{"formula": "amorphous 41.1Al2O3-45SiO2-14B2O3 (mol%)", "xc": "r²SCAN+rVV10", "remark": "a learned potential made the glass", "glass-limit thermal conductivity at room temperature from Cahill's formula [W/m-K]": 1.2, "high-temperature limit of the Cahill-Pohl minimum thermal conductivity [W/m-K]": 1.4, "longitudinal acoustic velocity [km s⁻¹]": 6.43, "transverse elastic wave velocity [km s⁻¹]": 3.72}
{"formula": "a-As40Te25S35", "xc": "r²SCAN+rVV10", "remark": "a learned potential made the glass; its conductivities tend to be high", "glass-limit thermal conductivity at room temperature from Cahill's formula [W/m-K]": 0.28, "high-temperature limit of the Cahill-Pohl minimum thermal conductivity [W/m-K]": 0.28, "longitudinal acoustic velocity [km s⁻¹]": 2.34, "transverse elastic wave velocity [km s⁻¹]": 1.23}
{"formula": "a-B46N27H27 (density 2.363 g/cm³)", "xc": "r²SCAN+rVV10", "remark": "a learned potential made the glass; the glass is under strong stress", "glass-limit thermal conductivity at room temperature from Cahill's formula [W/m-K]": 2.0, "high-temperature limit of the Cahill-Pohl minimum thermal conductivity [W/m-K]": 4.1, "longitudinal acoustic velocity [km s⁻¹]": 11.5, "transverse elastic wave velocity [km s⁻¹]": 6.74}
{"formula": "amorphous 70.9Y2O3·29.1SiO2", "xc": "r²SCAN+rVV10", "remark": "a learned potential made the glass", "glass-limit thermal conductivity at room temperature from Cahill's formula [W/m-K]": 0.96, "high-temperature limit of the Cahill-Pohl minimum thermal conductivity [W/m-K]": 1.1, "longitudinal acoustic velocity [km s⁻¹]": 5.67, "transverse elastic wave velocity [km s⁻¹]": 2.91}